First-principles data

| Compound | Space group | Case | Method | Remark | Seebeck coefficient at 900 K (doping 1e+18 per cm³) [μV/K] | Seebeck coefficient at 900 K (doping 1e+19 per cm³) [μV/K] | Seebeck coefficient at 900 K (doping 1e+20 per cm³) [μV/K] | Seebeck coefficient at 900 K (doping 1e+21 per cm³) [μV/K] |
|---|---|---|---|---|---|---|---|---|
| Nb5Ga13 | Cmmm | electrons | r2SCAN with spin–orbit coupling | The undoped crystal's own electrons and holes change the coefficient by 10 μV/K or more up to 10²¹ per cm³ at 300 K, up to 10²¹ at 600 K and up to 10²¹ at 900 K, and the second set's often at heavier doping and lower temperature too. Those values, of which some even have their sign reversed, hang on the overlap, and on giving electrons and holes the same relaxation time. HSE06 gives these bands no gap | 32 | 32 | 33 | 34 |
| PtAg₂F₆ | R-3, No. 148 | holes | HSE06 with spin–orbit coupling | The holes are so heavy that they may hop rather than move in bands, which the calculation assumes | 937 | 738 | 540 | 342 |
| Rb2SiAs2 | Ibam | electrons | HSE06 with spin–orbit coupling | - | -718 | -520 | -325 | -149 |
| C₁₆H₁₁Cl₄CsO₆ | P-1, No. 2 | electrons | r2SCAN with spin–orbit coupling | - | -747 | -549 | -350 | -148 |
| NiScP | Pnma, No. 62 | holes | r2SCAN with spin–orbit coupling | The undoped crystal's own electrons and holes change the coefficient by 10 μV/K or more up to 10²⁰ per cm³ at 300 K, up to 10²⁰ at 600 K and up to 10²¹ at 900 K, and the second set's often at heavier doping and lower temperature too. Those values, of which some even have their sign reversed, hang on the overlap, and on giving electrons and holes the same relaxation time. r2SCAN can close a real gap. HSE06 gives these bands no gap | -39 | -38 | -24 | 61 |
| InYSeS | P-6m2, No. 187 | electrons | r2SCAN with spin–orbit coupling | The undoped crystal's own electrons and holes change the coefficient by 10 μV/K or more up to 10¹⁸ per cm³ at 900 K, and the second set's often at heavier doping and lower temperature too. Those values hang on the gap, and on giving electrons and holes the same relaxation time. r2SCAN usually makes a gap too narrow. HSE06 gives these bands a gap of 1.16 eV | -507 | -521 | -334 | -171 |
| Y₄Te₃Se₂S₂ | C2/m, No. 12 | holes | r2SCAN with spin–orbit coupling | - | 752 | 558 | 360 | 159 |
| 2H-molybdenum disulphide | P6₃/mmc, No. 194 | electrons | HSE06 with spin–orbit coupling | - | -762 | -564 | -367 | -176 |
| zinc orthostannate | Cmmm, No. 65 | holes | HSE06 with spin–orbit coupling | - | 837 | 638 | 440 | 240 |
| rock-salt terbium bismuthide | - | electrons | r2SCAN with spin–orbit coupling | The undoped crystal's own electrons and holes change the coefficient by 10 μV/K or more up to 10²¹ per cm³ at 300 K, up to 10²¹ at 600 K and up to 10²¹ at 900 K, and the second set's often at heavier doping and lower temperature too. Those values hang on the overlap, and on giving electrons and holes the same relaxation time. r2SCAN can close a real gap. In the DFT code and without spin-orbit coupling, HSE06 gives these bands no gap | -18 | -18 | -19 | -25 |
| Bi₃O₅ | P-1, No. 2 | electrons | HSE06 with spin–orbit coupling | - | -747 | -548 | -350 | -152 |
| TaRhSr₂O₆ | I4/m, No. 87 | holes | r2SCAN with spin–orbit coupling | The undoped crystal's own electrons and holes change the coefficient by 10 μV/K or more up to 10¹⁸ per cm³ at 900 K, and the second set's often at heavier doping and lower temperature too. Those values hang on the gap, and on giving electrons and holes the same relaxation time. r2SCAN usually makes a gap too narrow. HSE06 gives these bands a gap of 2.99 eV | 835 | 658 | 460 | 264 |